DFT results

orthorhombic Rb2AuCl (rubidium gold chloride) (space group Cmcm) was studied in HSE06 hybrid DFT, where its computed VBM–CBM gap equals 0.66 eV.

Within r2SCAN+U, rhombohedral MnAl2Sb2P6O24 (space group R-3) is found to have an energy above hull (E_hull) of 0.0 meV/atom, a crystal density of 3.61 g/cm^3 and a spin-orbit-corrected formation energy per atom of -2.466 eV per atom.

Within r2SCAN meta-GGA, orthorhombic ordered Ba1.5Sr1.5Pd2 (space group Amm2) is found to have a ΔEf of -0.48 eV per atom.

monoclinic SnAg3I2F6 (space group C2/m) was studied in r2SCAN meta-GGA, where its ħω_p equals 1.36 eV, its root mean square (RMS) electron velocity on the Fermi surface equals 1.79 ×10⁵ m/s, its ρ0λ product equals 52.7 ×10⁻¹⁶ Ω m², its minimum unscreened plasma frequency equals 0.94 eV, its maximum plasma frequency equals 1.66 eV and its resistivity–mean free path product along the best axis equals 37.1 ×10⁻¹⁶ Ω m².

Within r2SCAN meta-GGA, HfZrAl2 (space group P4/mmm) is found to have an absorptive part ε2 of the interband dielectric function averaged from 800 to 2500 nm of 26.

Within r2SCAN+U+rVV10, Mn5VO12 (space group C2/m) is found to have an energy above hull (E_hull) of 117 meV/atom and a crystal density of 4.54 g/cm^3.

Within r2SCAN+rVV10, monoclinic Ba2GeSe2S2 (space group P21/m) is found to have a bulk/shear modulus ratio of 1.89, a P-wave velocity VP of 3.54 km/s, a shear-wave speed cs of 1.97 km/s, an average acoustic velocity of 2.19 km/s, a ΘD of 213 K and a theoretical minimum κL of 0.44 W/(m K).

Within r2SCAN meta-GGA, Mg2ZnAl (space group Amm2) is found to have a D(EF) of 0.33 per eV per atom.

Within r2SCAN+U shifted to the HSE06 gap, triclinic Ac2FePuO8 (actinium iron plutonium oxide) (space group P-1) is found to have a computed E_onset − Eg of 0.56 eV, an E_onset (direct absorption, α = 10/μm) of 2.89 eV, a direct-transition absorption coefficient α(589 nm) of 0.00 per μm and an ideal PCE at 0.5 μm absorber thickness (direct transitions only) of 7.8 %.

monoclinic Ba2Ca3Rh2 intermetallic (space group C2/m) was studied in r2SCAN meta-GGA, where its ħω_p (intraband, unscreened) equals 2.53 eV, its minimum unscreened ħω_p over polarizations equals 2.02 eV, its lowest plasmon excitation energy equals 8.77 eV, its plasmonic quality factor −ε1/ε2 at 633 nm equals 0.02, its fraction of incident sunlight absorbed by an opaque specimen equals 48 % and its visible light transmittance of a 10 nm film equals 29 %.

Within r2SCAN meta-GGA, orthorhombic Rh3Ge2 (rhodium germanide) (space group Cmcm) is found to have a ΔEf of -0.48 eV per atom.

tetragonal Ag4MgF6 (silver magnesium fluoride) (space group P4/mnc) was studied in r2SCAN meta-GGA, where its electric field gradient Vzz at Ag equals -4.89 ×10²¹ V/m², its silver electric field gradient (EFG) asymmetry parameter equals 0.56, its electric field gradient Vzz at Mg equals -0.79 ×10²¹ V/m², its magnesium electric field gradient (EFG) asymmetry parameter equals 0.00, its abs(CQ) for Mg equals 3.79 MHz and its Mg NQR frequency ν_NQR (highest line) equals 1.14 MHz.